Simulation summary

the gas-phase reaction Mg(NEtMe)2 → Mg(NHMe)(NEtMe) + C2H4
functional: ωB97M(2)//PBE0-D3(BJ)
remark: not checked against measurements
ΔH$_{rxn}$ at 298 K: 87.3 kJ mol⁻¹

gas-phase reaction ReF6 + NH3 → ReF5(NH2) + HF
functional: PBE0-D3(BJ)
remark: not checked against measurements; spin-orbit coupling is treated only roughly
ΔH$_{rxn}$ at 298 K: -23.0 kJ mol⁻¹
reaction entropy at 298 K and 1 bar: -4 J/(mol K)

gas-phase reaction Zn(N(CH3)2)(C2H5) → ZnH(C2H5) + CH3NCH2
functional: rev-vdW-DF2//PBE0-D3(BJ)
remark: not checked against measurements
Δ$_{r}$H(298 K): 97.3 kJ mol⁻¹

gas-phase reaction (CH3)2NNH2 → N(CH3)2 + NH2
functional: RPBE//PBE0-D3(BJ)
remark: not checked against measurements
Δ$_{r}$H(298 K): 216.8 kJ mol⁻¹